DFT results

formula & symmetry & case & theory & calculated band gap [eV] \\
\hline
Pd3In2Sn3 & R-3m & at 20 GPa & HSE06 & 0.00 \\
IrNi₃Cu₆Al₂ & P3m1 & - & HSE06 & 0.00 \\
VSn₂S₆ & R3̄ & - & r2SCAN+rVV10+SOC & 0.00 \\
Rh₄Co₅Ni & P6̄m2 & - & PBEsol+DMFT & 0.00 \\
Ni₃AlSn₂ & P4/mmm & pressurized to 2.5 GPa & HSE06 & 0.00 \\
Pb₃ZnS₂Se₂ & P3m1 & - & LAK & 1.40 \\
Y₄Zn₃Ga & R3̄m & uniaxially strained by +3.6% along [11̄00] & r²SCAN & 0.00 \\
ZnSiS & P3m1 & - & HSE06 & 0.00 \\